crystal  space group  theory  result
Pd2YSi2  I4/mmm  r2SCAN  resistivity at 300 K of a square wire 8 nm wide in r2SCAN 15.6 μΩ cm
HfCdCl6  P-31c  HSE06+D3  computed band gap 5.06 eV